Calculated properties

We ran HSE06 on r²SCAN geometries on an O atom (bonded to 2 In, 1 Ga and 1 Zn; 3.77 Å from the defect) at an O vacancy (charge +2; the missing O was bonded to 1 In, 1 Ga and 1 Zn; nearest metals Ga at 1.7 Å, Zn at 2.4 Å, In at 2.9 Å, Zn at 3.1 Å and In at 3.6 Å) in amorphous InGaZnO$_{4}$ quenched at 270 K/ps (remark: such values missed their lab check; a learned potential made the glass; the structure isn't a minimum in HSE06) and found that its ¹⁷O quadrupole coupling constant (C_Q) is 2.21 MHz.